TaC (tantalum carbide) (space group No. 225), free-standing (100) slab, 0.67 nm thick,, number of atomic layers: 3, T: 300 K, transport axis: [011] by PBEsol on rescaled r²SCAN geometries (remark: not checked against measurements) -> conductance per unit width in the ballistic limit 8.60 G₀/nm, specific ballistic conductance Gb/A 1.00 ×10¹⁵ S/m², area-normalized ballistic conductance relative to bulk 0.923, conductivity normalised by its bulk value at the same constant τ 0.748
wurtzite AlN (space group P63mc), Ti on Al's site, charge -1, spin 1, about C3v symmetry, nucleus: N with 4 Al at 1.89 Å, 4.26 Å from the atom with the most spin, mean of 6 alike by DD-PBE0 on HSE06 geometries -> ¹⁴N isotropic hyperfine coupling constant 0.42 MHz, axial part b of the ¹⁴N hyperfine interaction (A∥ = a_iso + 2b) 0.07 MHz, e²Qq/h (¹⁴N) -0.18 MHz, spin density integrated over the atom's Voronoi cell 0.002 electrons
a free-standing (001) film of 6 cation layers cut from monoclinic (P21/c) ZrO2, 2×1 cell, bare, doped with 1 Ba for Zr and 1 O vacancy per 54 Å² cell, dopants in the second cation layer by LDA on r²SCAN+rVV10 geometries (remark: not checked against measurements; includes a lasting rearrangement of the host) -> energy of solution per Ba ion, rock-salt BaO taken up, monoclinic ZrO2 given off 0.316 eV per Ba, Δ(E_vac,near − E_vac,far) on doping (faces near to and far from the dopants) -0.46 eV
SiO2 film on Si3N4, N atom (bonded to 3 Si at 1.70 to 1.76 Å; 2.9 Å from the defect's centre; 6.2 Å into the amorphous Si3N4 from the other interface) at an N vacancy (charge 0; spin moment 1 μB; 6.2 Å into the amorphous Si3N4 from the interface) in a stack by PBEsol ΔSCF on HSE06 geometries (remark: atoms' shifts narrowly missed their lab check; one small model of the interface) -> initial-state part of the defect-induced N 1s BE shift (same atom, with vs. without the defect) -0.27 eV, final-state term of ΔEB(N 1s) relative to the same atom in the defect-free model -0.05 eV
hydroxylated monoclinic HfO2(-111), with 2.3 terminal OH and 2.3 bridging OH per nm², reaction O-H* + TiI4 → O-TiI3* + HI (first ligand exchange), 1.31 nm² cell by rev-vdW-DF2//r²SCAN+rVV10 (remark: r2SCAN+rVV10 missed its lab check on barriers; a lower path may exist) -> reaction barrier measured from an intermediate 0.91 eV, saddle-point energy relative to the reactant asymptote -1.05 eV, backward barrier from an intermediate 1.20 eV, overall energy barrier including desorption (largest rise from any state to a subsequent one) 1.01 eV
a-InGaZnO4 (6.9 OH/nm²), band of the bend of OH bonded to two Zn (the lower in wavenumber of 2 such; one mode per cell) at the reacting site before the step O-SiH3* + H2O → O-SiH2(OH)* + H2 (earlier: SiH3(NiPr2) binds at O-H and loses NiPr2 as HNiPr2), slab model with a cell area of 1.2 nm² by PBEsol (remark: not checked against measurements; one small patch, and a learned potential made the glass; rough, from few k-points) -> sum of the two in-plane components of the infrared intensity per cell 70 km/mol
Br/Ru(10-10) with 8.7 Br atoms nm⁻² adsorbed on the originally clean surface, in-plane supercell area: 0.92 nm2 by r²SCAN+rVV10 (remark: r2SCAN+rVV10's magnetism here may be an artefact) -> pre-modification mean Bader charge of surface Ru that becomes bonded to 1 added Br -0.03 e, post-modification mean Bader charge of surface Ru bound to 1 added Br 0.11 e, pre-modification average Ru–Ru back-bond distance (bonds that remain unbroken) at surface Ru sites that bind 1 added Br 2.642 Å, ⟨d(Ru–Ru)⟩ of the intact back bonds after modification for surface Ru bonded to 1 of the added Br atoms 2.643 Å
Si vacancy near the Si(001)/pseudomorphic Ge interface, depth 7.5 Å in Si (interface 1), site coordinated by 4 Si by HSE06 (remark: one site in one model; this method missed its lab check) -> effective correlation energy U (negative for negative-U behavior), charge state -1 0.11 eV
a-InGaZnO (In:Ga:Zn = 2:1:1), O atom (bonded to 4 In; 2.69 Å from the defect) at interstitial H (charge -1; as a hydroxyl; nearest metals Zn at 2.6 Å, In at 2.7 Å, In at 3.0 Å, In at 3.1 Å and In at 3.1 Å) by LAK on r²SCAN geometries (remark: such values missed their lab check; a learned potential made the glass; metals trap two of the electrons, and in HSE06 such forms are almost never as stable as charge +1; includes a lasting rearrangement of the glass) -> ¹⁷O quadrupole coupling C_Q (eQV_zz/h) 3.10 MHz
4H-SiC (space group P63mc), Al on Si's site next to interstitial O, in its lowest form at each charge by DD-r²SCAN (remark: not checked against measurements) -> lowest principal value of the elastic dipole tensor for q = -1, EF = E_VBM (positive = expansive) 10.4 eV, intermediate principal component of the defect elastic dipole in charge state -1, Fermi energy at the valence-band maximum, positive for a defect that expands the host 11.8 eV, largest principal value of the elastic dipole tensor in charge state -1 with the Fermi level at the VBM (positive for lattice expansion) 38.4 eV
polar orthorhombic (space group No. 29) Hf0.5Zr0.5O2 co-substituted with Al (6.25% of cation sites) and Ti (3.12% of cation sites) plus compensating O-site vacancies (1.56% of O sites), σ = 0, Zr15Hf14Al2TiO63 SQS (one configuration), homogeneous P reversal through Pbcm, O anions traversing the metal planes by HSE06 on r²SCAN+rVV10 geometries (remark: not checked against measurements) -> polarization switching barrier 169.7 meV per formula unit
bare monoclinic ZrO2(-111), O atom (in C12H10Co2O6; bonded to C, and to Zr of the surface; O-C 1.15 Å, O-surface Zr 2.55 Å) of reacted dicobalt hexacarbonyl tert-butylacetylene (rearranged), coverage 0.75 per nm² by r²SCAN+rVV10 (remark: other products may be lower) -> vertical offset Δz from the highest non-H atom of the pre-adsorption surface 1.1 Å
Ni2Al3 (space group No. 164), vanadium diffusion by exchange with a vacancy, Al-site substitutional–vacancy pair, vacancy also on the Al site by optB86b-vdW on r²SCAN geometries (remark: not checked against measurements; an upper bound; activation energies built on it missed their lab check) -> in-plane migration barrier, (001) plane 0.74 eV, upper bound on the 3D migration barrier 0.94 eV, highest transition-state energy among the impurity hops, referenced to the ground-state impurity–vacancy complex 0.74 eV
a-SiO2 (4.1 OH/nm²), band of the rock of SiH3 bonded to O (2 modes per cell) at the reacting site after the step O-H* + SiH3(NiPr2) → O-SiH3* + HNiPr2, slab model with a cell area of 1.5 nm² by rev-vdW-DF2 (remark: such values missed their lab check in r2SCAN+rVV10; one small patch, and a learned potential made the glass; the product may have lower forms; less sure, as it couples to atoms that were held) -> mean harmonic wavenumber weighted by IR intensity 712 1/cm
Si (silicon), substitutional bismuth adjacent to substitutional antimony (Bi_Si–Sb_Si), total magnetization (μB): 0 for q = +2, 1 for q = +1 by r2SCAN (remark: the pair isn't bound at some charges; depends on the cell's size; such barriers missed their lab check, and real ones can be far lower) -> ΔEb for e⁻ capture (Marcus), initial charge state +2 0.96 eV, classical barrier for hole capture at charge state +1 (configuration-coordinate diagram) 0.85 eV, Marcus-theory energy barrier to hole capture, initial charge +1 2.13 eV
MgO (magnesium oxide), magnesium-site aluminum adjacent to magnesium-site titanium (Al_Mg–Ti_Mg), charge +1, spin 1, about C2v symmetry, nucleus: O with 5 Mg at 2.05 to 2.11 Å and 1 Ti at 2.17 Å, 2.17 Å from the atom with the most spin, mean of 2 alike by HSE06 -> ¹⁷O principal hyperfine coupling constant (smallest in magnitude) 1.33 MHz, intermediate-magnitude principal value of the ¹⁷O hyperfine tensor -2.11 MHz, ¹⁷O A-tensor eigenvalue of largest magnitude 3.84 MHz, core spin-polarisation contribution to A_iso(¹⁷O) 1.26 MHz